Computed values

Crystal	Space group	Case	Method	Result
Na3CaFe2(PO4)3	R-3c	-	HSE06, on the structure from r²SCAN+U	ε_inf 2.71
YTh2H6	P-62m	-	r2SCAN	volume 12.2 Å^3/atom
MoBO3	C2/c	-	r²SCAN+U	G 126 GPa; Young's modulus (Y) 320 GPa
PrRe4Si2	Cmmm	(010) surface	r2SCAN	surface energy σ 1.57 J/m^2
NiSnO3 (nickel(II) stannate)	R-3	-	r²SCAN+U	mean free path at which the normalized cumulative κph reaches 0.5 at room temperature in r²SCAN+U BTE calculations 108.3 nm; four-phonon scattering fraction for heat-carrying modes at room temperature from the Boltzmann transport equation with r2SCAN+U 3.0 %
HfGe4S6	P-1	-	r²SCAN+rVV10	volume 23.0 Å^3/atom
GaAlO3	R-3	temperature: 300, bands: hse06, carriers: electrons, doping: 19	strained cells' levels (r²SCAN, without spin-orbit coupling)	deformation potential constant E1 for electrons 10.4 eV
LuAu3In2	P-3m1	-	r2SCAN	width of the hyperbolic energy window 0.00 eV; CIELAB chroma 3; CIE 1976 lightness (L*) 89; a* (+ red, − green) -2; CIE b* 2; lowest principal plasma energy 5.60 eV
Mg8CuAg7Sb8	C2	-	r²SCAN+rVV10	E_f -0.26 eV atom⁻¹
CsHgScSe3	Cmcm	-	HSEsol, of the electrons alone, at long wavelengths	birefringence δ 0.546; optical refractive index 2.453
Mg4Se3S	R3m	-	r²SCAN+rVV10	effective hole mass mh* along the direction of largest mass 18.3 m0; separation ΔE between the top valence band and the next lower band at the hole band edge 0.00 eV; smallest separation ΔE_min to the next band for near-edge hole states 0.00 eV; abs(Ev↑ − Ev↓) 0.00 eV
HfGeO4 (hafnium germanate)	Cmmm	temperature: 300	r2SCAN	maximum directional lattice thermal conductivity at room temperature from the Boltzmann transport equation with r2SCAN 25.13 W m⁻¹ K⁻¹; average lattice thermal conductivity κL at room temperature without isotope scattering (Boltzmann transport equation, r2SCAN) 21.16 W m⁻¹ K⁻¹; proportion of heat-carrying phonon scattering due to four-phonon interactions in an r2SCAN BTE calculation at room temperature 4.1 %; r2SCAN BTE mean free path Λ50 at 50% thermal conductivity accumulation at room temperature 51.4 nm; κL along a at room temperature (BTE, r2SCAN) 16.79 W m⁻¹ K⁻¹; lattice contribution to the thermal conductivity along b at room temperature (Boltzmann transport, r2SCAN meta-GGA) 20.95 W m⁻¹ K⁻¹
Ca2CuWO6	P-1	-	r²SCAN+U	mass density 6.01 g/cc; E_compound − E_competing phases 33 meV/atom
CaScAg2	P4/mmm	-	PBEsol	magnetic moment 0.00 μ_B/atom
Ga4Zr3O12(221) slab	P4/nbm	-	r2SCAN	ionization potential 7.00 eV
Cs3Ge	I-43m	-	a learned potential	relative energy of the lowest competing CSP structure (this crystal = 0, both MLIP-relaxed) -85 meV/atom
Mg3HfTaN5	P-1	-	HSEsol	E_f -1.41 eV atom⁻¹
Cu3VO4	I-42m	-	r2SCAN	E_f -1.34 eV atom⁻¹
Zr3TiO4S4	R3	-	r2SCAN	B0 143 GPa
C14 Laves phase ScTc2	-	-	r2SCAN	300 K resistivity of 8-nm-wide square nanowires calculated with the r²SCAN functional 80.5 micro-ohm cm
MgSnVO3F3	P21/c	-	r2SCAN	E_f -2.87 eV atom⁻¹
Y2Sc2Zr2BeB11	P-6m2	spin-orbit: if heavy	anisotropic Eliashberg theory in r²SCAN	anisotropic Eliashberg Tc (r2SCAN, with any spin-orbit correction) 3.5 K
Y4CON2	R-3m	-	r2SCAN	magnetic moment 0.00 μ_B/atom
Nb2VO4	Cm	-	r²SCAN+U	E_f -2.52 eV atom⁻¹